Calculated properties

With AM05, we obtain for the (101) surface of tetragonal NiNbSi in P42/mmc, tetragonal (6.6 Å thick film) a theoretical band gap of 0.00 eV.
Calculations on the (10-10) surface of rhombohedral TlBiTe2 (thallium bismuth telluride) in R-3m, rhombohedral (4.0 Å thick film) with DFT (PBE) yield an average nearest-neighbour interatomic distance of 3.074 Å, an extent of the slab's atomic coordinates along the surface normal of 4.193 Å and a shortest nearest-neighbor distance of 2.847 Å.